Calculated properties

Crystal  Symmetry  System  Functional  Remark  Result
pyrite-type PbO2  -  -  Meep, on r2SCAN  -  WGP ER (λ = 365 nm) 9.3 dB; TM transmittance of the wire-grid polarizer at 365 nm 80 %
Sc2IrO6  P321  gap: HSE06, wavelength: 365, period: 100, width: 30, height: 150  Meep, on r2SCAN with the gap of HSE06  -  WGP ER (λ = 365 nm) 11.2 dB; TM transmittance of the wire-grid polarizer at 365 nm 76 %
Au2GeTe2Se  Imm2  -  Meep, on r2SCAN+rVV10  -  WGP ER (λ = 365 nm) 23.7 dB; TM transmittance of the wire-grid polarizer at 365 nm 67 %
monoclinic SrCaCu(PO4)2  Cm  -  Meep, on r2SCAN+U with the gap of HSE06  -  WGP ER (λ = 365 nm) 0.0 dB; TM transmittance of the wire-grid polarizer at 365 nm 96 %
L21 Cu2TiIn  -  -  Meep, on r2SCAN  -  WGP ER (λ = 365 nm) 40.9 dB; TM transmittance of the wire-grid polarizer at 365 nm 60 %
monoclinic NdRh3H6  Cm  -  Meep, on r2SCAN  -  WGP ER (λ = 365 nm) 16.9 dB; TM transmittance of the wire-grid polarizer at 365 nm 70 %
GdNiAl  P-62m  -  Meep, on r2SCAN  -  WGP ER (λ = 365 nm) 27.4 dB; TM transmittance of the wire-grid polarizer at 365 nm 66 %
B2 FeCo  Pm-3m  -  Meep, on r2SCAN  -  WGP ER (λ = 365 nm) 39.2 dB; TM transmittance of the wire-grid polarizer at 365 nm 66 %
monoclinic Sc5SiTe5  C2/m  -  Meep, on r2SCAN+rVV10  -  WGP ER (λ = 365 nm) 23.4 dB; TM transmittance of the wire-grid polarizer at 365 nm 66 %
monoclinic Mg3Ni2O4(O2)  C2/m  -  Meep, on r2SCAN with the gap of HSE06  -  WGP ER (λ = 365 nm) 0.0 dB; TM transmittance of the wire-grid polarizer at 365 nm 96 %
zinc-blende InSb  F-43m  gap: HSE06, wavelength: 365, period: 100, width: 30, height: 150  an index that was given by hand  with an index that was given by hand  WGP ER (λ = 365 nm) 40.5 dB; TM transmittance of the wire-grid polarizer at 365 nm 62 %; n_film(365 nm) 3.50; film extinction coefficient at 365 nm 2.29
rhombohedral Zr6ON  R32  -  Meep, on r2SCAN  -  WGP ER (λ = 365 nm) 25.2 dB; TM transmittance of the wire-grid polarizer at 365 nm 65 %
monoclinic Ca2Fe7O11  C2/m  -  Meep, on r2SCAN+U with the gap of HSE06  -  WGP ER (λ = 365 nm) 6.8 dB; TM transmittance of the wire-grid polarizer at 365 nm 84 %
cubic NpPt4Ag  F-43m  -  Meep, on r2SCAN+rVV10  -  WGP ER (λ = 365 nm) 28.6 dB; TM transmittance of the wire-grid polarizer at 365 nm 67 %
monoclinic Al2Ti7O15  C2/m  -  Meep, on r2SCAN  -  WGP ER (λ = 365 nm) 2.0 dB; TM transmittance of the wire-grid polarizer at 365 nm 92 %
cubic GdPt3  Pm-3m  -  Meep, on r2SCAN  -  WGP ER (λ = 365 nm) 30.5 dB; TM transmittance of the wire-grid polarizer at 365 nm 67 %
monoclinic Cu2ZnGeTe3S  Cm  -  Meep, on r2SCAN+rVV10  -  WGP ER (λ = 365 nm) 23.3 dB; TM transmittance of the wire-grid polarizer at 365 nm 68 %
RhAu7  Fm-3m  -  Meep, on r2SCAN  -  WGP ER (λ = 365 nm) 18.6 dB; TM transmittance of the wire-grid polarizer at 365 nm 63 %
Ca2RuIrO6  C2/m  -  Meep, on r2SCAN with the gap of HSE06  -  WGP ER (λ = 365 nm) 5.7 dB; TM transmittance of the wire-grid polarizer at 365 nm 79 %
tetragonal Ho2SbO2  I4/mmm  -  Meep, on r2SCAN  -  WGP ER (λ = 365 nm) 8.1 dB; TM transmittance of the wire-grid polarizer at 365 nm 82 %
tetragonal BaAuSn3  I4mm  -  Meep, on r2SCAN  -  WGP ER (λ = 365 nm) 28.9 dB; TM transmittance of the wire-grid polarizer at 365 nm 69 %
hexagonal Ti3SiC2  P6_3/mmc  -  Meep, on r2SCAN  -  WGP ER (λ = 365 nm) 30.8 dB; TM transmittance of the wire-grid polarizer at 365 nm 65 %
SrPd2Cd9  I41/amd  -  Meep, on r2SCAN  -  WGP ER (λ = 365 nm) 21.5 dB; TM transmittance of the wire-grid polarizer at 365 nm 67 %
orthorhombic HfMoAl  Cmcm  -  Meep, on r2SCAN  -  WGP ER (λ = 365 nm) 30.8 dB; TM transmittance of the wire-grid polarizer at 365 nm 67 %
monoclinic AgCuS3  C2/c  -  Meep, on r2SCAN  -  WGP ER (λ = 365 nm) 8.7 dB; TM transmittance of the wire-grid polarizer at 365 nm 78 %
tetragonal Ni2Se  P4/nmm  -  Meep, on r2SCAN  -  WGP ER (λ = 365 nm) 26.1 dB; TM transmittance of the wire-grid polarizer at 365 nm 66 %
trigonal PbSe2  P-3m1  gap: HSE06, wavelength: 365, period: 100, width: 30, height: 150  Meep, on r2SCAN  -  WGP ER (λ = 365 nm) 14.1 dB; TM transmittance of the wire-grid polarizer at 365 nm 60 %
cubic Pu6In2C  Fm-3m  -  Meep, on r2SCAN  -  WGP ER (λ = 365 nm) 24.1 dB; TM transmittance of the wire-grid polarizer at 365 nm 65 %
hexagonal BaPd5  P6/mmm  -  Meep, on r2SCAN  -  WGP ER (λ = 365 nm) 21.9 dB; TM transmittance of the wire-grid polarizer at 365 nm 65 %
cubic Ga3S4  Fd-3m  -  Meep, on r2SCAN  -  WGP ER (λ = 365 nm) 8.5 dB; TM transmittance of the wire-grid polarizer at 365 nm 83 %
trigonal SrZn2Sb2  P-3m1  -  Meep, on r2SCAN  -  WGP ER (λ = 365 nm) 42.9 dB; TM transmittance of the wire-grid polarizer at 365 nm 62 %
Hf2Mn3Ir  R-3m  -  Meep, on r2SCAN  -  WGP ER (λ = 365 nm) 32.9 dB; TM transmittance of the wire-grid polarizer at 365 nm 66 %